First-principles data

compound, system, functional, remark, result
"Pca2_1 ZrO2:(Al,Si) with 6.25% Al and 3.12% Si on the cation sublattice and 1.56% charge-compensating V_O on the O sublattice", "zero pressure, one Zr29Al2SiO63 SQS", hybrid DFT (HSE06), not checked against measurements; the polar phase is strongly distorted, a 5.269 Å; cell length b 5.008 Å; unit-cell edge c 5.056 Å
wurtzite AlN carrying Ti on the cation sublattice at 2.08% site occupancy and C on the anion sublattice at 2.08% site occupancy, "zero pressure, one Al47TiCN47 SQS", hybrid DFT (HSE06), not checked against measurements, a 3.114 Å; unit-cell edge c 4.967 Å
"wurtzite AlN with 33.3% Sc on the cation sublattice, the Sc atoms filling neighboring basal planes in turn", "no applied stress or strain, modeled with an Al32Sc16N48 cell", hybrid DFT (HSE06), -, a 3.234 Å; unit-cell edge c 5.132 Å
"wz-AlN:Ca,Ti with 12.5% Ca and 12.5% Ti as percentages of all cation sites", "zero pressure, one Al36Ca6Ti6N48 SQS", hybrid DFT (HSE06), not checked against measurements, a 3.221 Å; unit-cell edge c 5.047 Å